Calculated properties

CrCuO12V4 (C2, monoclinic) by r²SCAN+U and HSE06 → single-crystal elastic constant C44 28.9 GPa, single-crystal elastic constant C55 34.7 GPa, single-crystal elastic constant C66 46.0 GPa, single-crystal elastic constant C15 -1.2 GPa, single-crystal elastic constant C25 -5.5 GPa, single-crystal elastic constant C35 -2.5 GPa
Ga2MgSe2Te2 (C2, monoclinic) by r²SCAN+rVV10 and r²SCAN → single-crystal elastic constant C11 74.1 GPa, single-crystal elastic constant C12 31.1 GPa, single-crystal elastic constant C13 14.3 GPa, single-crystal elastic constant C22 49.0 GPa, single-crystal elastic constant C23 30.4 GPa, single-crystal elastic constant C33 55.4 GPa
MgS5Zn4 (P3m1, trigonal) by r2SCAN meta-GGA → single-crystal elastic constant C11 118 GPa, single-crystal elastic constant C12 55.9 GPa, single-crystal elastic constant C13 44.4 GPa, single-crystal elastic constant C33 140 GPa, single-crystal elastic constant C44 24.9 GPa, single-crystal elastic constant C14 -0.4 GPa
Ba3O7Ti2 (Fmm2, orthorhombic) by r2SCAN meta-GGA → single-crystal elastic constant C44 53.4 GPa, single-crystal elastic constant C55 27.5 GPa, single-crystal elastic constant C66 53.9 GPa
Sr2MgAsP (Cmc21) by r²SCAN+rVV10 and r²SCAN → single-crystal elastic constant C44 26.4 GPa, single-crystal elastic constant C55 39.4 GPa, single-crystal elastic constant C66 36.3 GPa
In5As3S3 (Pmm2) by r²SCAN+rVV10 and r²SCAN → single-crystal elastic constant C44 14.0 GPa, single-crystal elastic constant C55 25.6 GPa, single-crystal elastic constant C66 4.3 GPa
Bi6O16P2Ti (C2, monoclinic) by r2SCAN meta-GGA → single-crystal elastic constant C46 -0.4 GPa
MoO5V (Cm, monoclinic) by r²SCAN+U+rVV10 and HSE06 → single-crystal elastic constant C44 43.8 GPa, single-crystal elastic constant C55 53.9 GPa, single-crystal elastic constant C66 32.7 GPa, single-crystal elastic constant C15 -6.3 GPa, single-crystal elastic constant C25 11.1 GPa, single-crystal elastic constant C35 0.6 GPa
Te5Zr (Cm, monoclinic) by r²SCAN+rVV10 and r²SCAN → single-crystal elastic constant C46 0.3 GPa
GeIn2NiO6 (R3, rhombohedral) by r²SCAN+U and HSE06 → single-crystal elastic constant C15 7.4 GPa
F6Rb2Th (P-62m, hexagonal) by r2SCAN meta-GGA → single-crystal elastic constant C11 70.5 GPa, single-crystal elastic constant C12 36.6 GPa, single-crystal elastic constant C13 23.4 GPa, single-crystal elastic constant C33 126 GPa, single-crystal elastic constant C44 15.9 GPa
wurtz-kesterite Li2S4SnZn by r2SCAN meta-GGA → single-crystal elastic constant C46 -0.5 GPa